Relaxed structures from a DFT study of SiF2 adsorbed on bare cubic TaN(100), distorted

They can include metastable forms and reference structures, such as a clean host or a free molecule. Learned potentials proposed many of the starting structures, and made any amorphous part.

A slab (48 N and 48 Ta atoms), relaxed in rev-vdW-DF2 with the first 32 atoms held:
96
Lattice="12.4534 0 0 0 12.4534 0 0 0 22.0792" pbc="T T F"
N 0 0 5.018
N 3.113 0 5.018
N 6.226 0 5.018
N 9.339 0 5.018
Ta 1.557 1.557 5.018
Ta 4.67 1.557 5.018
Ta 7.783 1.557 5.018
Ta 10.897 1.557 5.018
N 0 3.113 5.018
N 3.113 3.113 5.018
N 6.226 3.113 5.018
N 9.339 3.113 5.018
Ta 1.557 4.67 5.018
Ta 4.67 4.67 5.018
Ta 7.783 4.67 5.018
Ta 10.897 4.67 5.018
N 0 6.226 5.018
N 3.113 6.226 5.018
N 6.226 6.226 5.018
N 9.339 6.226 5.018
Ta 1.557 7.783 5.018
Ta 4.67 7.783 5.018
Ta 7.783 7.783 5.018
Ta 10.897 7.783 5.018
N 0 9.339 5.018
N 3.113 9.339 5.018
N 6.226 9.339 5.018
N 9.339 9.339 5.018
Ta 1.557 10.897 5.018
Ta 4.67 10.897 5.018
Ta 7.783 10.897 5.018
Ta 10.897 10.897 5.018
N 10.885 1.411 7.134
N 4.665 1.488 7.131
N 1.589 1.755 7.146
N 7.73 1.76 7.147
N 1.548 4.592 7.138
N 7.829 4.604 7.131
N 1.677 7.801 7.133
N 7.64 7.833 7.133
N 4.637 11.098 7.128
Ta 2.971 0.017 7.22
Ta 6.331 0.002 7.249
Ta 9.186 0.034 7.214
Ta 9.467 3.102 7.169
Ta 12.338 3.135 7.183
Ta 3.272 3.247 7.197
Ta 6.077 3.26 7.193
N 10.861 4.821 7.181
Ta 3.249 6.087 7.2
Ta 6.104 6.101 7.197
N 10.922 7.635 7.169
N 4.68 7.719 7.16
Ta 9.427 9.251 7.175
Ta 12.386 9.275 7.199
Ta 3.282 9.364 7.159
Ta 6.073 9.386 7.163
N 1.562 10.741 7.17
N 7.831 10.735 7.17
N 10.858 10.96 7.155
Ta 0.099 12.452 7.238
Ta 0.068 6.23 7.309
Ta 9.267 6.282 7.296
Ta 4.75 1.48 9.235
Ta 7.862 4.767 9.239
Ta 7.856 7.696 9.245
Ta 4.749 10.996 9.244
Ta 1.466 1.474 9.272
Ta 7.713 1.474 9.264
Ta 10.99 1.468 9.266
Ta 4.678 4.687 9.272
Ta 10.919 4.743 9.301
Ta 1.453 4.762 9.261
Ta 1.477 7.705 9.255
Ta 10.917 7.71 9.313
N 3.105 9.383 9.322
Ta 1.451 10.999 9.289
Ta 7.714 10.997 9.277
Ta 10.993 10.99 9.272
N 3.096 3.082 9.378
N 6.26 3.121 9.442
N 9.364 3.099 9.42
N 3.104 6.248 9.43
N 6.251 9.357 9.386
N 9.361 9.37 9.418
N 3.087 0.002 9.532
N 9.346 0.001 9.536
N 12.44 3.124 9.526
N 6.227 6.258 9.45
N 12.445 9.34 9.528
N 6.233 0.013 9.837
N 9.379 6.228 9.752
N 12.428 6.234 9.815
N 12.448 0.012 9.877
Ta 4.661 7.845 9.97
N 4.631 7.907 11.699

A slab (48 N and 48 Ta atoms), relaxed in vdW-DF2 with the first 32 atoms held:
96
Lattice="12.7711 0 0 0 12.7711 0 0 0 22.6424" pbc="T T F"
N 0 0 5.146
N 3.193 0 5.146
N 6.385 0 5.146
N 9.578 0 5.146
Ta 1.596 1.596 5.146
Ta 4.789 1.596 5.146
Ta 7.981 1.596 5.146
Ta 11.175 1.596 5.146
N 0 3.193 5.146
N 3.193 3.193 5.146
N 6.385 3.193 5.146
N 9.578 3.193 5.146
Ta 1.596 4.789 5.146
Ta 4.789 4.789 5.146
Ta 7.981 4.789 5.146
Ta 11.175 4.789 5.146
N 0 6.385 5.146
N 3.193 6.385 5.146
N 6.385 6.385 5.146
N 9.578 6.385 5.146
Ta 1.596 7.981 5.146
Ta 4.789 7.981 5.146
Ta 7.981 7.981 5.146
Ta 11.175 7.981 5.146
N 0 9.578 5.146
N 3.193 9.578 5.146
N 6.385 9.578 5.146
N 9.578 9.578 5.146
Ta 1.596 11.175 5.146
Ta 4.789 11.175 5.146
Ta 7.981 11.175 5.146
Ta 11.175 11.175 5.146
N 11.285 7.819 7.09
N 4.797 8.043 7.247
N 11.085 1.419 7.321
N 4.742 1.521 7.307
N 1.672 1.757 7.337
N 7.955 1.794 7.344
Ta 9.734 3.189 7.345
N 1.573 4.75 7.324
N 8.052 4.801 7.341
N 11.179 4.875 7.34
N 1.66 7.944 7.291
Ta 3.145 9.664 7.35
Ta 12.647 3.15 7.372
Ta 3.364 3.375 7.395
Ta 6.236 3.383 7.373
Ta 3.371 6.237 7.399
Ta 6.22 6.237 7.39
N 7.874 7.981 7.357
Ta 6.386 9.704 7.371
N 8.179 10.934 7.407
N 1.417 11.009 7.435
N 4.717 11.222 7.358
N 11.14 11.193 7.389
Ta 3.023 12.674 7.37
Ta 6.433 12.744 7.437
Ta 9.359 12.758 7.383
Ta 9.752 9.406 7.45
Ta 0.046 12.768 7.511
Ta 0.002 6.383 7.566
Ta 9.639 6.469 7.581
Ta 12.668 9.427 7.617
Ta 4.915 1.449 9.487
Ta 7.802 1.449 9.53
Ta 1.488 1.501 9.526
Ta 4.792 4.767 9.479
Ta 8.205 4.952 9.543
N 3.126 9.571 9.535
Ta 11.34 1.559 9.558
N 3.228 3.153 9.554
N 6.409 3.179 9.626
N 9.638 3.264 9.617
Ta 1.351 5.018 9.595
N 3.124 6.411 9.614
Ta 8.08 7.866 9.559
Ta 1.391 7.992 9.578
N 6.354 9.587 9.612
Ta 1.435 11.339 9.633
Ta 7.823 11.298 9.581
Ta 4.93 11.353 9.553
Ta 11.293 11.369 9.617
N 3.166 0.002 9.718
N 9.573 0.049 9.693
N 0.003 3.269 9.732
Ta 11.148 5.014 9.678
N 6.399 6.408 9.652
N 9.521 9.618 9.742
Ta 11.068 8.017 9.868
N 12.709 9.659 9.958
Ta 4.722 8.072 10.231
N 6.392 0.012 10.339
N 12.756 0.078 10.317
N 9.567 6.445 10.345
N 12.765 6.447 10.362
N 4.66 8.139 11.972

A slab (48 N and 48 Ta atoms), relaxed in rev-vdW-DF2 with the first 32 atoms held:
96
Lattice="12.4534 0 0 0 12.4534 0 0 0 22.0792" pbc="T T F"
N 0 0 5.018
N 3.113 0 5.018
N 6.226 0 5.018
N 9.339 0 5.018
Ta 1.557 1.557 5.018
Ta 4.67 1.557 5.018
Ta 7.783 1.557 5.018
Ta 10.897 1.557 5.018
N 0 3.113 5.018
N 3.113 3.113 5.018
N 6.226 3.113 5.018
N 9.339 3.113 5.018
Ta 1.557 4.67 5.018
Ta 4.67 4.67 5.018
Ta 7.783 4.67 5.018
Ta 10.897 4.67 5.018
N 0 6.226 5.018
N 3.113 6.226 5.018
N 6.226 6.226 5.018
N 9.339 6.226 5.018
Ta 1.557 7.783 5.018
Ta 4.67 7.783 5.018
Ta 7.783 7.783 5.018
Ta 10.897 7.783 5.018
N 0 9.339 5.018
N 3.113 9.339 5.018
N 6.226 9.339 5.018
N 9.339 9.339 5.018
Ta 1.557 10.897 5.018
Ta 4.67 10.897 5.018
Ta 7.783 10.897 5.018
Ta 10.897 10.897 5.018
N 10.898 1.427 7.118
N 1.631 1.574 7.11
N 4.685 1.597 7.099
N 1.592 4.66 7.14
N 7.863 4.686 7.137
N 10.714 4.78 7.141
N 1.556 7.671 7.13
N 4.66 7.809 7.135
N 7.492 7.932 7.117
Ta 3.094 9.309 7.079
N 7.861 10.754 7.084
N 10.804 10.893 7.099
Ta 6.315 0.035 7.163
Ta 9.183 0.108 7.162
N 7.695 1.774 7.225
Ta 9.412 3.063 7.194
Ta 12.397 3.143 7.172
Ta 3.253 3.299 7.182
Ta 6.087 3.316 7.194
Ta 3.252 6.116 7.197
Ta 6.076 6.171 7.184
Ta 9.298 6.397 7.218
N 11.093 7.786 7.168
Ta 9.356 9.155 7.182
Ta 0.115 9.464 7.176
N 1.708 11.05 7.234
Ta 0.058 12.352 7.183
Ta 12.418 6.085 7.26
Ta 5.967 9.569 7.291
Ta 3.461 12.262 7.344
N 4.067 10.489 8.411
Ta 8.086 10.769 9.133
Ta 1.361 1.673 9.225
Ta 10.93 1.736 9.246
Ta 7.821 4.719 9.206
Ta 7.867 7.776 9.23
Ta 11.05 10.899 9.196
Ta 4.577 1.652 9.277
Ta 1.4 4.59 9.287
Ta 10.986 4.646 9.298
Ta 4.679 4.766 9.262
Ta 1.625 7.747 9.297
Ta 10.92 7.718 9.279
N 9.339 0.038 9.441
N 12.392 0.053 9.405
Ta 7.5 1.336 9.399
N 9.277 3.143 9.441
N 6.276 3.216 9.419
N 3.109 6.243 9.417
N 6.265 6.288 9.393
N 0.117 9.412 9.434
Ta 2.1 10.615 9.407
N 2.967 0.176 9.484
N 3.046 3.148 9.452
N 6.353 9.328 9.482
N 9.405 6.194 9.579
N 0.024 6.252 9.611
N 9.527 9.26 9.638
Ta 5.451 11.315 9.648
N 12.397 3.135 9.991
Ta 4.705 7.828 10.159
N 2.823 9.019 10.313
N 5.876 0.667 10.473
N 4.986 7.479 11.825

A slab (48 N and 48 Ta atoms), relaxed in vdW-DF2 with the first 32 atoms held:
96
Lattice="12.7711 0 0 0 12.7711 0 0 0 22.6424" pbc="T T F"
N 0 0 5.146
N 3.193 0 5.146
N 6.385 0 5.146
N 9.578 0 5.146
Ta 1.596 1.596 5.146
Ta 4.789 1.596 5.146
Ta 7.981 1.596 5.146
Ta 11.175 1.596 5.146
N 0 3.193 5.146
N 3.193 3.193 5.146
N 6.385 3.193 5.146
N 9.578 3.193 5.146
Ta 1.596 4.789 5.146
Ta 4.789 4.789 5.146
Ta 7.981 4.789 5.146
Ta 11.175 4.789 5.146
N 0 6.385 5.146
N 3.193 6.385 5.146
N 6.385 6.385 5.146
N 9.578 6.385 5.146
Ta 1.596 7.981 5.146
Ta 4.789 7.981 5.146
Ta 7.981 7.981 5.146
Ta 11.175 7.981 5.146
N 0 9.578 5.146
N 3.193 9.578 5.146
N 6.385 9.578 5.146
N 9.578 9.578 5.146
Ta 1.596 11.175 5.146
Ta 4.789 11.175 5.146
Ta 7.981 11.175 5.146
Ta 11.175 11.175 5.146
N 1.629 7.871 7.153
N 4.793 8.02 7.227
N 7.791 7.996 7.247
Ta 9.456 0.046 7.336
N 4.899 1.615 7.28
N 11.069 1.645 7.267
N 8.047 1.835 7.272
N 1.518 4.85 7.301
N 7.894 4.823 7.298
Ta 12.539 6.311 7.331
Ta 9.524 6.369 7.269
N 11.629 8.254 7.313
Ta 9.693 9.256 7.338
N 8.214 10.883 7.271
N 11.171 11.101 7.255
Ta 6.548 0.052 7.364
Ta 0.28 2.912 7.391
Ta 3.303 3.293 7.355
Ta 6.18 3.43 7.381
Ta 9.642 3.435 7.353
N 11.582 4.388 7.353
Ta 3.343 6.268 7.388
Ta 6.162 6.274 7.38
Ta 3.195 9.627 7.374
Ta 0.333 9.768 7.364
Ta 0.402 12.682 7.441
Ta 6.19 9.817 7.45
Ta 3.632 12.5 7.628
N 2.102 1.28 7.735
N 1.892 11.261 8.173
N 4.479 10.611 8.63
Ta 8.41 11.068 9.339
Ta 11.381 1.488 9.407
Ta 11.343 11.212 9.357
Ta 1.651 4.759 9.452
Ta 4.78 4.882 9.491
Ta 8.181 4.888 9.473
Ta 11.09 4.867 9.454
N 0.08 6.342 9.54
Ta 8.234 7.842 9.465
Ta 11.162 7.784 9.454
Ta 7.843 1.375 9.621
Ta 4.851 1.721 9.598
N 9.625 3.123 9.564
N 6.518 3.292 9.569
N 6.426 6.44 9.592
N 12.713 9.448 9.565
N 6.714 9.518 9.621
N 9.686 0.041 9.699
Ta 1.646 1.776 9.678
N 3.174 6.52 9.67
N 9.823 9.469 9.71
N 12.769 3.263 9.761
Ta 1.745 8.278 9.752
N 3.25 3.255 9.87
Ta 5.745 11.603 9.891
N 0.215 12.746 10.021
N 3.34 0.175 10.058
N 9.674 6.332 10.227
Ta 1.958 11.508 10.158
Ta 5.086 8.078 10.328
N 6.237 0.716 10.716
N 2.555 9.646 10.783
N 5.34 7.955 12.043
